First-principles data

r²SCAN predicts that tetragonal Ru2IrNb3 (space group P4/mmm) has a crystallographic density Dx of 11.72 g/cc, a mean nearest-neighbour distance of 2.736 angstrom, a unit-cell parameter a of 2.992 angstrom, a length of lattice vector c of 10.65 angstrom and a mean distance between the ruthenium site and the 12 closest atoms of 2.822 angstrom.

r²SCAN predicts that tetragonal Zn3CdO4 (space group P-4m2) (+1% [001] uniaxial strain) (remark: without LO-TO splitting) has a top zone-centre optical mode of 542 cm-1.

r²SCAN gives monoclinic ZnCa2O3 (space group Cc) (remark: without LO-TO splitting) a top zone-centre optical mode of 515 cm-1.

GGA-PBEsol predicts that Mo6CoCu (space group Pm-3) has a bulk modulus of 258 GPa.